First-principles data

Crystal; Case; Method; Remark; log10 of the barrier-crossing rate in s⁻¹ per vacant site from the gas phase at 200 °C and 1 Torr; log10 of the barrier-crossing rate in s⁻¹ per vacant site from the gas phase at 300 °C and 1 Torr; log10 of the barrier-crossing rate in s⁻¹ per vacant site from the gas phase at 400 °C and 1 Torr; log10 of the rate constant (s⁻¹) for reaction from the adsorbed state at 100 °C; log10 of the rate constant (s⁻¹) for reaction from the adsorbed state at 200 °C; log10 of the rate constant (s⁻¹) for reaction from the adsorbed state at 300 °C
α-cristobalite SiO2(101) with 4.9 single silanols per nm²; "reaction O-Y(MeCp)2* + H2O → O-Y(MeCp)(OH)* + MeCpH (co-reactant's ligand exchange; following O-H* + Y(MeCp)3 → O-Y(MeCp)2* + MeCpH; the grafted Y is bonded to one O and one OH of the surface), 1.63 nm² cell"; transition-state theory on HSE06-D3(BJ)//r²SCAN+rVV10; "r2SCAN+rVV10 missed its lab check on barriers; the products lie above the transition state"; 3.5; 3.3; 3.1; 1.2; 3.5; 5.0